Computed values

At the Meep, on r2SCAN with the gap of HSE06 level, tetragonal Zr₂TiIr₃Bi₃ [I-4m2, #119] shows a wire-grid extinction ratio at 365 nm of 48.1 dB and a wire-grid transmittance at 365 nm of 60 %.

At the r2SCAN meta-GGA level, Sc7O2N5 [R-3m] shows an energy of formation of -2.54 eV per atom.

At the HSE06 hybrid DFT level, monoclinic Sr₃MoO₆ [P2₁/c, #14] shows a calculated least direct gap of 3.90 eV.

According to r2SCAN+U, monoclinic WSiO₄ [Cc, #9] has a bulk modulus of 218 GPa.

According to r2SCAN meta-GGA, a (111) slab of roquesite (copper indium disulfide) (remark: may be polar) has a surface energy of 0.63 J/m².

At the r2SCAN+rVV10 level, Sc3ZrCoRh3SbTe3 [Cm] shows a calculated least direct gap of 0.91 eV.

According to r2SCAN meta-GGA, hexagonal Ta₅N₆ [P6₃/mcm, #193] has an energy of formation of -1.31 eV per atom.

According to r2SCAN+rVV10, a (001) slab of monoclinic CaNiCo₂O₆ [C2/m, #12] (no spin) has an ionization potential of 1.99 eV.